DFT results

When the reaction Hf* + 4 F* + 3 H2(g) → Hf vacancy + HfH3F(g) + 3 HF(g) at a top Hf atom (originally bonded to 6 F; already out on the surface, 6.3 Å from its lattice site) on fluorinated monoclinic HfO2(-111) surface at a F coverage of 18.3 nm⁻² (surface: rebuilt, cell area: 1.31 nm²) is calculated with ωB97M-V//r2SCAN+rVV10 (remark: r2SCAN+rVV10 missed its lab check on which materials etch; the surface has many rebuilt forms, and lower ones may exist; the surface is metastable, as it has a lower form), the energy change of the overall reaction per etched atom is 9.12 eV.

We ran rev-vdW-DF2//r2SCAN+rVV10 on the reaction Al* + 3 F* + NH3(g) → AlF2(NH2)(g) + HF(g) at the added Al atom (originally bonded to 5 F) on α-AlF3(01-12) with an added AlF3 monomer (surface area of 1.92 nm² per cell) (remark: r2SCAN+rVV10 missed its lab check on which materials etch) and found that its energy change of the overall reaction per etched atom is 3.68 eV.